First-principles data

| crystal | symmetry | system | functional | remark | result | measured |
|---|---|---|---|---|---|---|
| thortveitite-type scandium pyrogermanate | - | Cr(Ge) defect, 1 in 6 | PBEsol | - | net μ_spin per cell 2 μ_B; maximum local spin moment 1.553 μ_B | - |
| zinc-blende magnesium selenide | - | - | HISS | - | calculated largest energy gap near the Fermi level 4.131 eV; calculated occupied-unoccupied gap 4.131 eV | band gap = 4.05 eV (zinc blende, 300 K) |
| BaPtGe3 | No. 107 | (100) surface, 6.8 Å film | r²SCAN+SOC | doubtful: it includes the strain energy of another functional's geometry | surface energy per unit area 0.8 J m-2 | - |
| TaRh2Ga | No. 123 | (110) surface, 8.1 Å film | r2SCAN | - | workfunction 4.6 eV | - |
| CaAg2Ga | No. 166 | (10-10) surface, 7.8 Å film | HSE06 | - | workfunction 3.5 eV | - |
| ReAl12 | No. 204 | (001) surface, 11.2 Å film | LDA | - | electronic DOS in a window of about ±0.2 eV centered on the Fermi energy 0.394 states/eV per atom | - |
| ZrIr2Cu | No. 123 | - | PBEsol | - | formation energy per atom -0.5 eV atom⁻¹ | - |
| ordered Ba0.5Sr0.5Hf0.5Zr0.5O3 | No. 4 | Rb(Ba) defect, 1 in 4 | HSE06 | doubtful: it includes the strain energy of another functional's geometry | substitution energy 5.6 eV | - |
| Ti4AlSiC2 | No. 187 | - | r2SCAN | - | cell length a 3.054 angstrom; length of lattice vector c 13.23 angstrom | - |
| Nb4Au | No. 12 | (100) surface, 13.4 Å film | HSE06 | doubtful: it includes the strain energy of another functional's geometry | surface energy per unit area 3.4 J m-2 | - |
| AgAlSTe | No. 24 | - | PBEsol | - | electron band mass 0.17 m_0 | - |
| Cu3Au-type Ni3In | - | Be(Ni) defect, 1 in 24 | PBEsol | - | electronic DOS in a window of about ±0.4 eV centered on the Fermi energy 1.144 states/eV per atom; spin polarization near the Fermi level -16.24 %; net μ_spin per cell 3.134 μ_B; maximum local spin moment 0.215 μ_B | - |
| MoRhPt | No. 107 | neutral Va(Pt) defect, 27-atom cell, from the pure elements | r²SCAN+SOC | doubtful: it includes the strain energy of another functional's geometry | E_form 2.6 eV | - |
| ordered Cd0.8Hg0.2S0.6Te0.4 | No. 8 | (010) surface, 8.6 Å film | HISS | - | CBM depth below vacuum 3.8 eV | - |
| SrLaAuIn | No. 216 | Ca(La) defect, 1 in 8 | HSE06 | - | electronic DOS in a window of about ±0.4 eV centered on the Fermi energy 0.570 states/eV per atom | - |
| Fe3Co2Pd | No. 123 | (110) surface, 3.8 Å film | PBEsol | - | magnetic moment 2.1 μB/atom | - |
| ordered Ba0.5Ca1.5WO3F4 | No. 1 | - | LDA | doubtful: it includes the strain energy of another functional's geometry | ΔE_mix vs. Cc Ba2WO3F4 and Cc Ca2WO3F4 -26.27 meV/atom | - |
| YCuSi | No. 187 | (11-20) surface, 12.2 Å film | PBEsol | - | surface energy per unit area 1.8 J m-2 | - |
| Sc7P3 | No. 186 | neutral Sc(i) defect, 40-atom cell, Sc-rich | PET-MAD-S 1.6 (machine-learned potential) | - | E_form 3.9 eV | - |
| Ge2Si7C | No. 160 | neutral Va(Si) defect (site 5 of 7), 30-atom cell, from the pure elements | PET-OMat-S (machine-learned potential) | - | E_form 1.2 eV | - |
| Sc2FeRu3C2P2 | Cm | - | PBEsol | - | formation energy per atom -0.7 eV atom⁻¹ | - |
| Hf2RuSi2 | No. 127 | (100) surface, 18.8 Å film | HSE06 | - | calculated band gap 0.0 eV | - |
| LaPt4Au8 | No. 139 | - | HSE06 | - | electronic DOS in a window of about ±0.4 eV centered on the Fermi energy 0.305 states/eV per atom; shear modulus (VRH average) 39.76 GPa; Young's modulus E in the Hill approximation 109.2 GPa; second-order elastic constant C11 241.3 GPa; second-order elastic constant C12 93.40 GPa; second-order elastic constant C13 113.5 GPa | - |
| magnesium germanide | No. 189 | (10-10) surface, 12.3 Å film | HSE12 | - | workfunction 3.6 eV | - |